First-principles data

formula & symmetry & system & theory & remark & result \\
\hline
monoclinic ZrLi2KCsS4 & #3 & - & r2SCAN & doubtful & me* 1.45 m_e \\
rhombohedral ZnGaInO4 & #160 & (0001) biaxial strain, ε = -1% & r2SCAN & - & elastic strain energy 2.304 meV/atom; mean biaxial stress (tension positive) -3.038 GPa \\
tetragonal TaF4 & #139 & (001) biaxial strain, ε = -3% & vdW-DF3-opt1 & - & volume 12.0 Å^3/atom \\
rhombohedral ordered Mg0.5Hg0.5O & #166 & - & HSE06 & - & unit-cell edge length a 3.217 Å; lattice constant c 18.07 Å; density 7.904 g/cm³; min. Mg–1NN distance 2.124 Å; distance from magnesium to the furthest atom in its first coordination sphere 2.124 Å \\
InGeSb & R-3m & - & r2SCAN & metallic, and in good metals electrons carry most of the heat; the lattice part leaves out scattering by electrons, so may be too high & lowest zone-center optical phonon frequency (negative if imaginary) 32.60 cm^-1; phonon thermal conductivity perpendicular to the c-axis at 300 K 8.622 W/(m·K); directionally averaged lattice thermal conductivity at 300 K without isotope scattering 8.502 W/(m·K) \\
rhombohedral Sn3Mg5Se8 & #166 & - & HSE06 & - & E_f -0.96 eV atom⁻¹ \\
rhombohedral ordered Ti0.2Hf0.8 & #166 & - & r2SCAN & - & calculated band gap 0.00 eV \\
tetragonal VNbF6 & #139 & (001) biaxial strain, ε = +1.5% & v2-sregTM & - & maximum atom-resolved spin moment 2.384 μB \\
rhombohedral Mn3CrTa2 & #166 & - & vdW-DF-cx & - & volume 13.0 Å^3/atom \\
monoclinic Bi6ZrHf2Ca3 & #12 & - & r2SCAN & - & density of states within about 0.4 eV of the Fermi energy 0.242 states/eV per atom; maximum zone-centre vibrational frequency of the computational cell 178.8 cm^-1; energy of mixing ΔE_mix (reference states: CaZrBi2 and CaHfBi2, both in space group R-3m) -0.005 meV/atom \\
hexagonal ordered W0.25Mo0.75Se2 & #187 & +1.5% uniaxial deformation along [11-20] & r2SCAN+D3(BJ) & - & elastic strain energy 2.456 meV/atom; σ_uniaxial (tensile > 0) 2.519 GPa \\
TeSe2 & P41212 & - & SCAN & doubtful: it includes the strain energy of another functional's geometry & E_f 0.09 eV atom⁻¹ \\